Calculated properties

compound	system	theory	result
one molecule of H₂S on a suspended single-layer h-BN nanosheet with a V_6 pore (one hexagon removed) whose 6 edge atoms are each decorated with one H	physisorbed	HSE06-D3(BJ) on r²SCAN+rVV10 geometries	theoretical E_g at Γ (72-atom periodic sheet) 5.64 eV
free-standing pristine hexagonal bilayer SiO2	in a periodic sheet of 84 atoms	r²SCAN+rVV10	theoretical gap between the filled and empty levels at Γ 6.09 eV